{"formula": "GaN(0001) surface with 75% of the surface Ga sites terminated by NH₂ and 25% by NH₃", "case": "band of the torsion of NH2 bonded to Ga (the 3rd highest in wavenumber of 4 such; 3 modes per cell), 1.0 nm² cell", "xc": "r2SCAN+rVV10", "remark": "the slab has an unscreened polarization field", "harmonic frequency ω of the band's lowest-frequency mode [cm-1]": 444, "upper end of the band's harmonic frequency range [cm-1]": 452}